Calculated properties

According to ωB97M-V//r2SCAN+rVV10 with a CCSD(T) cluster correction, the etch step (*GeH)(*Si)2Si(OH) + H2O(g) → (*GeH)(*Si)Si(OH)2 + *SiH (H2O breaking the Si-Si back bond) on Si0.5Ge0.5(100), with OH on each dimer's Si and H on its Ge, on alternate sides of the row (at a site where one Si atom starts bonded to O at 1.66, Si at 2.35, Si at 2.37, Ge at 2.47 Å, 1.22 nm² cell) (remark: not checked against measurements; one random arrangement of the alloy) has an adsorption energy before reaction (negative if bound) of -0.60 eV and a reaction energy (from the separated reactants to the product) of -0.55 eV.
At the r²SCAN level, a Ga atom (bonded to 4 O; 3.68 Å from the defect) at an O vacancy (charge 0; the missing O was bonded to 1 In and 2 Zn; nearest metals Zn at 1.7 Å, Zn at 1.8 Å, In at 1.8 Å, In at 3.2 Å and Ga at 3.5 Å) in amorphous indium gallium zinc oxide with an atomic ratio of In:Ga:Zn = 3:1:2 (remark: not checked against measurements; a learned potential made the glass; with the core hole its sign may differ) shows an initial-state Ga 1s binding-energy shift (relative to its element's mean in the defect-free film) of 0.38 eV and an initial-state Ga 1s binding-energy shift (relative to the same atom without the defect) of -0.04 eV.
According to DD-r2SCAN, Pd(C) in diamond (carbon) (spin state with total moment 3 μB for defect charge -1 and 2 μB for defect charge -2) has a transition level above valence band (-1/-2) of 5.33 eV and a transition level below conduction band (-1/-2) of 0.26 eV.
According to r2SCAN+rVV10, the etch step COF2(g) → COF (on 1 Mg and 1 O) + F (on 2 Mg), with the surface's Mg-O parted (COF2 breaking its C-F bond) on bare MgO(100) slab (in-plane cell area of 1.41 nm²) (remark: not checked against measurements; a lower path may exist; the path starts from an adduct; the product is barely a minimum; the saddle covers only a later part of the step; the saddle covers only part of the step; the saddle may be that of another motion) has a reverse barrier of 0.01 eV.
At the r2SCAN+rVV10 level, zinc-doped ZrO2, antipolar orthorhombic phase (Pbca), 3.12% of cation sites doped, 1.56% of oxygen sites vacant as compensation (Zr31ZnO63 SQS supercell, one configuration, matched to the polar phase's (001) plane at +2% biaxial strain, own lowest-energy orientation) (remark: not checked against measurements) shows an energy relative to the polar Pca21 film of -17.2 meV per formula unit.
According to r2SCAN+rVV10//rev-vdW-DF2, the reaction Al(N(CH3)2)(MeCp)* → Al(N(CH3)2)* + (MeCp)* on Al-terminated D023-ZrAl3(110) (remark: this method puts whole depositions too far uphill) has a reaction energy (each species adsorbed separately) of 0.46 eV.
According to binary-encounter-Bethe (BEB) theory on G0W0 levels//ωB97X-D3(BJ), gaseous Mg(SiH3)Cl (name: chloro(silyl)magnesium) (remark: not checked against measurements) has a total electron-impact ionization cross section at 70 eV of 11.3 Å², a total electron-impact ionization cross section at 100 eV of 10.3 Å², a total electron-impact ionization cross section at 200 eV of 7.53 Å², a total electron-impact ionization cross section at 500 eV of 4.13 Å² and a total electron-impact ionization cross section at 1000 eV of 2.43 Å².
According to r2SCAN+rVV10, the etch step (*Si)3Si• + PF5(g) → (*Si)3SiF + PF4(g) (the dangling bond taking F from PF5) on F-terminated Si(111) with one F per top-layer Si atom (cell area 1.15 nm²) (remark: not checked against measurements) has a desorption energy of the gaseous product of 0.20 eV.
At the transition-state theory with Eckart tunneling on PW6B95-D3(BJ)//ωB97X-D3(BJ) level, GeCl3OH + H2O → GeCl2(OH)2 + HCl (gas-phase protonolysis) (remark: the same calculation in ωB97M-V missed its lab check on rates) shows a log10 of the rate constant in cm³ molecule⁻¹ s⁻¹ (100 °C, high-pressure limit) of -24.6, a log10 of the rate constant in cm³ molecule⁻¹ s⁻¹ (200 °C, high-pressure limit) of -22.4, a log10 of the rate constant in cm³ molecule⁻¹ s⁻¹ (300 °C, high-pressure limit) of -21.0 and a log10 of the rate constant in cm³ molecule⁻¹ s⁻¹ (400 °C, high-pressure limit) of -19.9.
According to r2SCAN+rVV10//rev-vdW-DF2, the reaction Ni(tmeda)(C2H5)Cl* → Ni(tmeda)Cl* + C2H5* on Ni(111) (tmeda: tetramethylethylenediamine) (remark: the same calculation in rev-vdW-DF2 missed its lab check; the barrier may be too low, as DFT didn't follow the whole path) has an activation barrier from the adsorbed reactant of 0.04 eV.
At the PBEsol at r2SCAN's lattice level, the N(O)–Al(Ti) pair in anatase (titania) (charge +4, C1 symmetry, local vibrational mode: the 2nd highest of 4, an asymmetric O-N-O stretch) (remark: its lab check passed, but had no case like this; the structure may be metastable in r2SCAN) shows a harmonic wavenumber of 1241 cm-1.
At the LAK on r2SCAN geometries level, hexagonal ZnO (P63mc) in which Ti substitutes for 1.39% of the Zn (dopant concentration 5.9×10²⁰ cm⁻³) (periodic charge-neutral doping, pristine r2SCAN lattice constants, SOC not included) (remark: the same calculation in HSE06 missed its lab check) shows an optical effective mass along c (undoped host with as many electrons in rigid bands) of 0.458 m_e and an optical effective mass perpendicular to c (undoped host with as many electrons in rigid bands) of 0.475 m_e.
According to LAK on r2SCAN geometries, Pmc2₁ MgZnO2 with an F-for-O substitution level of 1.56% (6.6×10²⁰ cm⁻³) (ordered alloy, periodic array of neutral dopants, site beside 2 Mg and 2 Zn, at the undoped r2SCAN lattice, site symmetry m, no spin-orbit coupling) (remark: not checked against measurements; another form is close in energy, and other methods may prefer it) has a band velocity relative to the undoped band's (corrected for the array's band folding, at the Fermi surface) of 0.98, a spectral weight kept by the unfolded band (at the Fermi surface) of 97 %, a share of the band on F (at the Fermi surface) of 0.9 % and a share of the band on the replaced atom before doping (at the Fermi surface) of 1.0 %.
At the TASK on r2SCAN geometries level, rutile GeO2 (P42/mnm) with Ti on 6.25% of the Ge sites (2.2×10²¹ cm⁻³) (periodic array of neutral dopants, at the undoped r2SCAN lattice, no spin-orbit coupling) (remark: not checked against measurements) shows a dopant scattering potential for electrons (rms matrix element times cell volume, between states 0.90 Å⁻¹ apart and 1.89 eV from the band edge) of 38 eV Å³.
According to LAK on r2SCAN geometries, an O atom (bonded to 4 Zn; 3.44 Å from the defect) at interstitial H (charge -1; as H on metal; nearest metals Zn at 1.6 Å, Zn at 1.7 Å, Ga at 3.3 Å, Zn at 3.4 Å and Zn at 3.5 Å) in amorphous Ga-Zn oxide (Ga:Zn = 1:5) (remark: such values missed their lab check; a learned potential made the glass; usually not the lowest form at this charge; includes a lasting rearrangement of the glass) has a quadrupole coupling C_Q of ¹⁷O of 1.21 MHz.
According to r2SCAN+rVV10 on rev-vdW-DF2 geometries, an ordered monolayer of the thiol C10H5F17S (R-SH → RS* + H*, R = 1H,1H,2H,2H-perfluorodecyl, H* on a surface anion) on uncovered (110) surface of SnO2 with the rutile structure (areal density 2.33 nm⁻², 1-molecule supercell) (remark: not checked against measurements; sensitive to the slab's thickness) has a reaction energy per molecule (from the uncoated surface and the gas, negative if favourable) of -2.90 eV.
According to RPBE ΔSCF on r2SCAN+rVV10 geometries, an O atom (in C9H9O3Ru; bonded to C; O-C 1.14 Å) of the adsorbed product of the step Ru(dmbd)(CO)3 → C9H9O3Ru* + H* (Ru(dmbd)(CO)3 dissociates at a C-H bond of one of the diene's methyls; dmbd = 2,3-dimethylbutadiene) on Pt(111) with one fcc-bound O atom per four top-layer Pt atoms (2×2 periodicity) (coverage 0.94 × 10¹⁴ cm⁻²) (remark: not checked against measurements; the program warned about the relaxation's electronic state; the product may have lower forms) has a core-level O 1s binding-energy shift (relative to O bonded to C in gaseous Ru(dmbd)(CO)3, after adding the adsorbate-free surface's work function) of -0.83 eV.
According to harmonic transition-state theory on r2SCAN+rVV10//rev-vdW-DF2, the reaction PtCl2(CO)2* → PtCl(CO)2* + Cl* on Si-terminated PtSi(011) (axes b < a < c) precovered with 17.7 Pt per nm² (1.58 nm² cell) (remark: the same calculation in rev-vdW-DF2 missed its lab check on clean surfaces' barriers; the surface itself rearranges; an adsorbed state may be short-lived; may be too fast, as any rise to the separated fragments isn't counted) has a log10 of the forward rate constant in s⁻¹ (200 °C) of 9.9, a log10 of the forward rate constant in s⁻¹ (300 °C) of 10.3 and a log10 of the forward rate constant in s⁻¹ (400 °C) of 10.6.
At the r2SCAN+rVV10 level, the band of the antisymmetric C-H stretch of CH2 bonded to C and Si (mixed with the antisymmetric C-H stretch of CH3 bonded to C; one mode per cell) at the reacting site after the step O-H* + Si(nPr)Cl3 → O-Si(nPr)Cl2* + HCl on OH-terminated α-Al2O3(0001) with 15.3 bridging OH nm⁻² (simulation cell of 1.4 nm²) (remark: the product may have lower forms) shows a mean length of the stretching bonds of 1.095 Å, a Cartesian force constant between the bond's two atoms (along the bond) of 29.5 eV/Å² and a share of the named motion in the band of 61 %.
At the r2SCAN+rVV10 level, Sr/1T-TiS2 monolayer with one upper-face S monovacancy (one Sr atom, no substrate) (at the first-order saddle point of the penetration path) shows a height above the sheet's mid-plane of -1.25 Å, a Bader charge of Sr of 1.51 e, a Hirshfeld moment of Sr of 0.01 μB, a net spin moment of 3.99 μB, a shortest Sr-S distance of 2.66 Å and a shortest Sr-Ti distance of 3.50 Å.
According to r2SCAN+rVV10, the etch step ClF3(g) → ClF2 (on a further N) + F (on the site's own Si), with none of the surface's bonds parted (the first reaction of ClF3 near the Si-N back bond of (*N)SiF3; once the site has reacted with 2 HF) on Si3N4 (amorphous, surface F: 4.3 nm⁻², surface NH: 4.3 nm⁻²) (initial-state d(Si–F) = 1.57, 1.58, 1.58 Å, d(Si–N) = 1.67 Å, 1.16 nm² surface cell) (remark: this method missed its lab check on barriers; another bond may react more easily; its edge-sharing tetrahedra may be unusually reactive; one patch of a glass that a learned potential made; one site of one small amorphous model; the product is barely a minimum; the surface is metastable, as it has a lower form) has a reverse barrier of 0.01 eV.
At the r2SCAN ΔSCF level, the H(i)–Be(Al) pair in aluminum arsenide (AlAs) (charge 0, atom: Be with 3 As at 2.23 Å, part of the defect) (remark: such values missed their lab check, which had only other elements; one k-point can split like atoms by about 0.3 eV; functionals differ on Be's initial-state shifts) shows an initial-state part of the Be 1s shift (relative to Be on Al's site at charge -1) of 0.58 eV.
According to r²SCAN, an O atom (bonded to 1 In and 3 Zn; 2.88 Å from the defect) at interstitial H (charge -1; as a hydroxyl; nearest metals Zn at 2.3 Å, Zn at 2.5 Å, Zn at 2.5 Å, Zn at 2.5 Å and In at 2.8 Å) in a-InZnO (In:Zn = 1:5) (remark: not checked against measurements; a learned potential made the glass; it may ionize in a larger cell; metals trap two of the electrons, and in HSE06 such forms are almost never as stable as charge +1; includes a lasting rearrangement of the glass; without the cell's charged background, about 0.2 eV higher per unit of positive charge; with the core hole its sign may differ) has an initial-state O 1s binding-energy shift (relative to its element's mean in the defect-free film) of -0.39 eV and an initial-state O 1s binding-energy shift (relative to the same atom without the defect) of -0.62 eV.
At the RPBE//rev-vdW-DF2 level, the reaction Si3H8* → SiH3SiH2SiH2* + H* on Si-terminated tetragonal MoSi2(112) precovered with 2.4 (CH3)3CN per nm² (1.65 nm² cell) (remark: not checked against measurements) shows a reaction energy (each species adsorbed separately) of -0.26 eV.